First-principles data

According to r2SCAN meta-GGA, Ru₅VZr₄ (space group P4/mmm) has a net magnetization of 0.00 μB/atom.
At the r2SCAN meta-GGA level, Pd₂MgCa₈ (space group C2/m) shows a CIE L* of 86, an a* value of -2, a color parameter b* of 13 and a chroma (C*ab) of 13.
At the r2SCAN+rVV10 level, OsRb₂O₃ (space group P6₃/m) shows a theoretical band-gap energy of 1.92 eV.
According to r2SCAN meta-GGA, NaLiPbF6 (space group P-31c) has an average net Bader charge per Na atom of 0.92 e, an average net Bader charge per Li atom of 0.92 e, an average net Bader charge per Pb atom of 2.49 e and an average net Bader charge per F atom of -0.72 e.
According to r2SCAN meta-GGA, SrPdPt2O6 (space group Cmmm) has a r2SCAN band gap without spin-orbit coupling of 0.31 eV.
At the r2SCAN+rVV10 level, NpCdK₂Se₄ (space group P2/m) shows a mh* along b of 0.42 m0, a valence-band hole effective mass at an angle of 4° to the reciprocal axis a* of 5.5 m0 and an effective hole mass along a direction tilted 4° from the c axis of 13 m0.
At the r2SCAN meta-GGA level, AuPt₂Ge₄ (space group R3̄m) shows a reflectance (λ = 450 nm) of 60 %, a reflectance (λ = 550 nm) of 57 %, a reflectance (λ = 633 nm) of 64 % and a reflectance (λ = 650 nm) of 65 %.
According to r2SCAN+rVV10, TlV₃O₁₂Se₂ (space group P6₃) has a dNN(V–O) of 1.65 angstrom, a dNN(Se–O) of 1.71 angstrom and a dNN(Tl–O) of 2.87 angstrom.
At the r2SCAN meta-GGA level, LaOS (space group I4/mmm) shows a 11 component of the elastic stiffness tensor in Voigt notation of 152 GPa, a 12 component of the elastic stiffness tensor in Voigt notation of 56.3 GPa, a 13 component of the elastic stiffness tensor in Voigt notation of 35.7 GPa, a 33 component of the elastic stiffness tensor in Voigt notation of 125 GPa, a 44 component of the elastic stiffness tensor in Voigt notation of 0.5 GPa and a 66 component of the elastic stiffness tensor in Voigt notation of 58.5 GPa.
According to r2SCAN+U+rVV10, NiMgBr₄ (space group R3̄m) has a mh* (ab plane) of 1.6 m0.
According to r2SCAN+rVV10, BiGe₂Te₄ (space group Cmcm) has a ρλ along the worst axis of 42.4 ×10⁻¹⁶ Ω m².
According to r2SCAN+rVV10, Ba₆Te₅S (space group C2/m) has a mean Bader basin volume V_Bader of Ba of 29.5 Å3, a mean Bader basin volume V_Bader of Te of 55.2 Å3 and a mean Bader basin volume V_Bader of S of 42.3 Å3.
At the r2SCAN+U level, TaMnSr₂O₆ (space group C2/m) shows a mean atomic volume of 12.6 Å3/atom.
At the r2SCAN+rVV10 level, C₁₂H₂₀Cl₂N₂OPt (space group P1̄) shows an electric field gradient Vzz at O of 17.5 ×10²¹ V/m², an O-site field-gradient asymmetry parameter of 0.71, an unsigned quadrupole coupling constant (QCC) of O of 10.8 MHz and an O NQR frequency ν_NQR (highest line) of 3.00 MHz.
According to r2SCAN meta-GGA, LaAg4In2 (space group I4/mmm) has a CIE L* of 82, an a* value of 0.00, a color parameter b* of 2 and a chroma (C*ab) of 2.
According to r2SCAN meta-GGA, Sn₄Mg₇Ba₃ (space group C2/m) has a number of electrons in occupied 5p states per Ba atom of 6.0, a Ba 5p-band center vs. EF (occupied states) of -13.78 eV, a number of electrons in occupied 5s states per Sn atom of 1.7, a Sn 5s-band center vs. EF (occupied states) of -7.23 eV, a number of electrons in occupied 5p states per Sn atom of 4.3 and a Sn 5p-band center vs. EF (occupied states) of -1.87 eV.
At the r2SCAN meta-GGA level, InCu₂BS₄ (space group I4̄) shows an average net Bader charge per Cu atom of 0.52 e, an average net Bader charge per In atom of 1.32 e, an average net Bader charge per B atom of 1.58 e and an average net Bader charge per S atom of -0.99 e.
According to r2SCAN meta-GGA, Cu₂Ca₃Ge₄ (space group C2/m) has an imaginary part of the interband dielectric function at 0.5 eV of 13, an imaginary part of the interband dielectric function at 0.75 eV of 21, an imaginary part of the interband dielectric function at 1 eV of 14, an imaginary part of the interband dielectric function at 1.25 eV of 11, an imaginary part of the interband dielectric function at 1.5 eV of 10 and an imaginary part of the interband dielectric function at 2 eV of 11.
At the r2SCAN meta-GGA level, KCu2AsS3 (space group P-1) shows an average net Bader charge per K atom of 0.83 e, an average net Bader charge per Cu atom of 0.50 e, an average net Bader charge per As atom of 0.74 e and an average net Bader charge per S atom of -0.86 e.
According to r2SCAN meta-GGA, TiScLa₂S₆ (space group P2₁/c) has a mean Bader basin volume V_Bader of La of 20.6 Å3, a mean Bader basin volume V_Bader of Sc of 9.9 Å3, a mean Bader basin volume V_Bader of Ti of 9.8 Å3 and a mean Bader basin volume V_Bader of S of 26.8 Å3.
According to r2SCAN+rVV10, C₈H₁₂O₆P₂ (space group P2₁/c) has a mean Bader basin volume V_Bader of C of 10.8 Å3, a mean Bader basin volume V_Bader of H of 4.6 Å3, a mean Bader basin volume V_Bader of P of 3.5 Å3 and a mean Bader basin volume V_Bader of O of 17.8 Å3.
According to r2SCAN+rVV10, Sr₆PS₂Br₃ (space group C2/m) has a spectral position of the reflectivity minimum of 650 nm and a reflectance R(λ_dip) of 1 %.
At the r2SCAN meta-GGA level, Pt₂EuCeGe₄ (space group Amm2) shows a net magnetization of 0.00 μB/atom.
According to r2SCAN meta-GGA, MnCa₂N₃ (space group P1̄) has an energy offset ΔE to the next same-spin valence band of 0.86 eV.
At the r2SCAN meta-GGA level, PdFeLa₂Si₄ (space group Amm2) shows an unscreened plasma frequency of 2.16 eV, an rms band velocity at the Fermi level of 2.38 ×10⁵ m/s, a bulk resistivity × electron mean free path of 27.6 ×10⁻¹⁶ Ω m², a smallest principal plasma frequency of 1.91 eV, a maximum Drude plasma frequency of 2.43 eV and a resistivity × MFP along the best axis of 24.0 ×10⁻¹⁶ Ω m².
At the r2SCAN meta-GGA level, B1 CeN shows an imaginary part of the interband dielectric function at 0.5 eV of 19, an imaginary part of the interband dielectric function at 0.75 eV of 12, an imaginary part of the interband dielectric function at 1 eV of 10, an imaginary part of the interband dielectric function at 1.25 eV of 7.5, an imaginary part of the interband dielectric function at 1.5 eV of 5.1 and an imaginary part of the interband dielectric function at 2 eV of 3.3.
According to r2SCAN meta-GGA, ordered CuIn₀.₅Al₁.₅ (space group P4̄m2) has a number of electrons in occupied 3d states per Cu atom of 9.7, a Cu 3d-band center vs. EF (occupied states) of -4.11 eV, a number of electrons in occupied 5s states per In atom of 1.1, an In 5s-band center vs. EF (occupied states) of -6.20 eV, a number of electrons in occupied 5p states per In atom of 2.3 and an In 5p-band center vs. EF (occupied states) of -3.60 eV.
According to r2SCAN meta-GGA, ZnMoV₂ (space group P4/mmm) has an average net Bader charge per V atom of 0.71 e, an average net Bader charge per Mo atom of -0.70 e and an average net Bader charge per Zn atom of -0.71 e.
At the r2SCAN meta-GGA level, ZnHf₄Ge (space group P4/mcc) shows a volume-specific absorption cross-section σ_abs/V of a small sphere in H₂O (400–700 nm) of 16 μm²/μm³ and a volume-specific absorption cross-section σ_abs/V of a small sphere in H₂O (700–1350 nm) of 6.2 μm²/μm³.
At the r2SCAN+rVV10 shifted to the HSE06 gap level, Ac₂CeK₃S₆ (space group C2/m) shows a photon energy hν at the 1 per micron onset of direct absorption of 3.25 eV, a theoretical excess of the optical onset over the energy gap of 0.02 eV, a photon energy hν at the 10 per micron onset of direct absorption of 5.45 eV, an α_dir(589 nm) of 0.00 per μm and an ideal PCE at 0.5 μm absorber thickness (direct transitions only) of 1.2 %.
According to r2SCAN+rVV10, La8SnBi5 (space group I-4) has an average net Bader charge per La atom of 1.29 e, an average net Bader charge per Sn atom of -1.91 e and an average net Bader charge per Bi atom of -1.68 e.
At the r2SCAN meta-GGA level, IrRhZr (space group P6₃/mmc) shows an unscreened Drude plasma energy of 4.43 eV, a lowest bare plasma energy over all polarisations of 3.76 eV, an energy of the lowest plasmon mode of 10.21 eV, a solar-weighted absorptance of an optically thick sample of 44 %, a light transmittance τv of a 10 nm layer of 16 % and a spectral extent of optical hyperbolicity of 0.00 eV.